Calculations on YGa7N8 [Cm] with r2SCAN yield a mass density of 5.89 g/cm³, a decomposition energy ΔEd (compound minus competing phases) of 118 meV/atom and an E_coh per atom of 4.59 eV atom⁻¹.

Calculations on Fe5Ni2 [I4/mmm] with r2SCAN yield a mass density of 8.12 g/cm³, a decomposition energy ΔEd (compound minus competing phases) of 45 meV/atom, an E_coh per atom of 4.69 eV atom⁻¹ and a Fermi-level density of states of 1.10 per eV per atom.

With r2SCAN+rVV10, we obtain for wallisite (TlPbCuAs2S5) a mass density of 5.68 g/cm³, a decomposition energy ΔEd (compound minus competing phases) of 11 meV/atom and an E_coh per atom of 3.48 eV atom⁻¹. In the lab, TlPbCuAs2S5 (P-1) shows a density of 5.71 g/cm³ (wallisite).

With r2SCAN, we obtain for Tb3WO6(BO3) [P63] a mass density of 8.11 g/cm³ and a decomposition energy ΔEd (compound minus competing phases) of 3 meV/atom.

Calculations on SiO2 (silicon(IV) oxide) [I-42d] with r2SCAN+rVV10 yield a mass density of 2.31 g/cm³, a decomposition energy ΔEd (compound minus competing phases) of 20 meV/atom and an E_coh per atom of 6.54 eV atom⁻¹. Experiment gives SiO2 (amorphous, fused quartz) a density of 2200 kg/m³ (298 K). Experiment gives SiO2 (phase not stated) a cohesive energy of 1857 kJ/mol (atomisation enthalpy).

With r2SCAN, we obtain for VNi2Ir [I-4m2] a mass density of 12.50 g/cm³, a decomposition energy ΔEd (compound minus competing phases) of 1 meV/atom, an E_coh per atom of 5.61 eV atom⁻¹ and a Fermi-level density of states of 0.75 per eV per atom.

With r2SCAN+rVV10, we obtain for Li2Mg3Si2 [R3m] a mass density of 1.86 g/cm³, a decomposition energy ΔEd (compound minus competing phases) of 6 meV/atom and an E_coh per atom of 2.85 eV atom⁻¹.

Calculations on Ba2Ca2(PO4)2(SeO3) [P21/c] with r2SCAN yield a mass density of 3.79 g/cm³, a decomposition energy ΔEd (compound minus competing phases) of 55 meV/atom and an E_coh per atom of 5.50 eV atom⁻¹.

With PBEsol, we obtain for Mn3InN [Pm-3m] a mass density of 8.58 g/cm³, a decomposition energy ΔEd (compound minus competing phases) of 78 meV/atom and a Fermi-level density of states of 0.71 per eV per atom.

Calculations on Ti3InO [Pm-3m] with r2SCAN yield a mass density of 6.14 g/cm³, a decomposition energy ΔEd (compound minus competing phases) of 52 meV/atom, an E_coh per atom of 5.10 eV atom⁻¹ and a Fermi-level density of states of 0.64 per eV per atom.

With r2SCAN, we obtain for Zr2Ni3Ga5 [Cmc21] a mass density of 7.86 g/cm³, a decomposition energy ΔEd (compound minus competing phases) of 19 meV/atom, an E_coh per atom of 4.53 eV atom⁻¹ and a Fermi-level density of states of 0.36 per eV per atom.

With r2SCAN, we obtain for HfTi2C3 [Immm] a mass density of 7.82 g/cm³, a decomposition energy ΔEd (compound minus competing phases) of 51 meV/atom, an E_coh per atom of 7.40 eV atom⁻¹ and a Fermi-level density of states of 0.13 per eV per atom.

Calculations on Y8V7O28(PO4) [I-4] with B3LYP yield a mass density of 4.66 g/cm³ and a decomposition energy ΔEd (compound minus competing phases) of 63 meV/atom.

Calculations on Mg7Pd2Ga2 [C2/m] with r2SCAN yield a mass density of 4.29 g/cm³, a decomposition energy ΔEd (compound minus competing phases) of 5 meV/atom, an E_coh per atom of 2.73 eV atom⁻¹ and a Fermi-level density of states of 0.29 per eV per atom.

Calculations on TiTaMo [C2/m] with r2SCAN+rVV10 yield a mass density of 10.85 g/cm³, a decomposition energy ΔEd (compound minus competing phases) of 10 meV/atom, an E_coh per atom of 6.54 eV atom⁻¹ and a Fermi-level density of states of 0.90 per eV per atom.

Calculations on Ti8AlC4 [P63/mmc] with r2SCAN yield a mass density of 4.37 g/cm³, a decomposition energy ΔEd (compound minus competing phases) of 31 meV/atom, an E_coh per atom of 6.25 eV atom⁻¹ and a Fermi-level density of states of 0.56 per eV per atom.

With r2SCAN, we obtain for ZrMoP [P-62m] a mass density of 7.57 g/cm³, a decomposition energy ΔEd (compound minus competing phases) of -34 meV/atom, an E_coh per atom of 5.97 eV atom⁻¹ and a Fermi-level density of states of 0.38 per eV per atom.

With r2SCAN+rVV10, we obtain for GeAs4S8 [F-43m] a mass density of 3.60 g/cm³, a decomposition energy ΔEd (compound minus competing phases) of 78 meV/atom and an E_coh per atom of 3.29 eV atom⁻¹.

Calculations on CuZn2AlS4 [I-42m] with r2SCAN yield a mass density of 3.83 g/cm³, a decomposition energy ΔEd (compound minus competing phases) of 1 meV/atom and an E_coh per atom of 3.76 eV atom⁻¹.

Calculations on In17Al18BiP36 [Pm] with r2SCANh yield a mass density of 3.77 g/cm³ and a decomposition energy ΔEd (compound minus competing phases) of 37 meV/atom.

With r2SCAN+rVV10, we obtain for LiAl5 [P6/mmm] a mass density of 2.10 g/cm³, a decomposition energy ΔEd (compound minus competing phases) of 166 meV/atom, an E_coh per atom of 3.29 eV atom⁻¹ and a Fermi-level density of states of 0.41 per eV per atom.

Calculations on RhPdB [P21/m] with r2SCAN+rVV10 yield a mass density of 10.16 g/cm³, a decomposition energy ΔEd (compound minus competing phases) of 15 meV/atom, an E_coh per atom of 5.86 eV atom⁻¹ and a Fermi-level density of states of 0.35 per eV per atom.

With r2SCAN, we obtain for Ag2GeS3 [P21/c] a mass density of 4.79 g/cm³, a decomposition energy ΔEd (compound minus competing phases) of 11 meV/atom and an E_coh per atom of 3.37 eV atom⁻¹. Experiment gives Ag2GeS3 (orthorhombic, Cmc21) a density of 4.828 g/cm³ (calculated from lattice parameters, X-ray).

With r2SCAN+rVV10, we obtain for Cu2HgSiTe3S [Cm] a mass density of 6.34 g/cm³, a decomposition energy ΔEd (compound minus competing phases) of 45 meV/atom and an E_coh per atom of 3.25 eV atom⁻¹.

Calculations on Pt2GaSi2 [P63/mmc] with r2SCAN yield a mass density of 10.53 g/cm³, a decomposition energy ΔEd (compound minus competing phases) of -14 meV/atom, an E_coh per atom of 5.35 eV atom⁻¹ and a Fermi-level density of states of 0.27 per eV per atom.

With r2SCAN+rVV10, we obtain for Ce3Pd3Bi4 [I-43d] a mass density of 10.34 g/cm³, a decomposition energy ΔEd (compound minus competing phases) of 12 meV/atom, an E_coh per atom of 4.54 eV atom⁻¹ and a Fermi-level density of states of 0.86 per eV per atom.

With r2SCAN, we obtain for HfVO4 [P2/c] a mass density of 7.92 g/cm³, a decomposition energy ΔEd (compound minus competing phases) of 25 meV/atom and an E_coh per atom of 6.93 eV atom⁻¹.

Calculations on EuBe2N2 [I4/mcm] with r2SCAN+rVV10 yield a mass density of 5.83 g/cm³, a decomposition energy ΔEd (compound minus competing phases) of -76 meV/atom, an E_coh per atom of 5.25 eV atom⁻¹ and a Fermi-level density of states of 0.10 per eV per atom.

With r2SCAN, we obtain for SrCu4Si2 [Cmmm] a mass density of 6.02 g/cm³, a decomposition energy ΔEd (compound minus competing phases) of 54 meV/atom, an E_coh per atom of 4.05 eV atom⁻¹ and a Fermi-level density of states of 0.35 per eV per atom.

With HSE06, we obtain for CaLa7Y24O48 [R-3] a mass density of 5.22 g/cm³ and a decomposition energy ΔEd (compound minus competing phases) of 49 meV/atom.

With r2SCAN, we obtain for MoCr2C [Cmcm] a mass density of 8.41 g/cm³, a decomposition energy ΔEd (compound minus competing phases) of 161 meV/atom, an E_coh per atom of 4.96 eV atom⁻¹ and a Fermi-level density of states of 0.67 per eV per atom.

With r2SCAN, we obtain for YMg11Ni [C2/m] a mass density of 2.44 g/cm³, a decomposition energy ΔEd (compound minus competing phases) of 35 meV/atom, an E_coh per atom of 2.16 eV atom⁻¹ and a Fermi-level density of states of 0.53 per eV per atom.